Crystal & Method & Remark & Decadic logarithm of the forward rate coefficient in s⁻¹ at 200 °C & Decadic logarithm of the forward rate coefficient in s⁻¹ at 300 °C & Decadic logarithm of the forward rate coefficient in s⁻¹ at 400 °C & log10(k_−1/s⁻¹), reverse step, T = 300 °C \\
\hline
the reaction (Cp)* → CHCHCHCHCH* on Ni/Si-terminated NiSi(111) & harmonic transition-state theory on r²SCAN+rVV10//rev-vdW-DF2 & the same calculation in rev-vdW-DF2 missed its lab check on barriers & -3.6 & -0.6 & 1.5 & 2.1 \\